Task: estimate the r2SCAN ΔSCF on r2SCAN+rVV10 geometries result for a surface Hf atom (bonded to 5 O, and to F of the adsorbate; 0.9 Å below the adsorbate-free surface's top heavy atom; one of 2 alike) beside reacted F2 (split into 2 × F (on Hf)) on pristine monoclinic HfO2(001) (coverage 0.95 per nm²) (remark: its lab check passed, but had no case like this; the surface is metastable, as it has a lower form; its calibration, in a metal, may not carry over; other products may be lower; less sure for a transition metal in a compound).
Answer: binding energy Eb of the hafnium 4f7/2 level with respect to the vacuum level of the surface without adsorbates (calibrated to one measured line) 22.47 eV